Calculated properties

At the r2SCAN on r2SCAN+rVV10 geometries level, the adsorbed product of the step NH3 → NH2* + H* (NH3 dissociates at a bond to H) on clean Cu(111) (coverage 1.14 × 10¹⁴ cm⁻²) (remark: the product may have lower forms) shows a surface work function in the presence of the adsorbate of 4.42 eV.
At the r2SCAN on r2SCAN+rVV10 geometries level, intact adsorbed TaF5 on bare CoSi2(111), ending in a Si-Co-Si trilayer (coverage 0.91 per nm²) (remark: partly dissociated, with a bond stretched by over 18%) shows a surface work function in the presence of the adsorbate of 5.47 eV.
According to r2SCAN on r2SCAN+rVV10 geometries, the adsorbed product of the step RuCp2 → Ru(C5H5)* + C5H5* on bare Al(111) (coverage 0.91 per nm²) (remark: the product may have lower forms) has a surface work function in the presence of the adsorbate of 3.73 eV.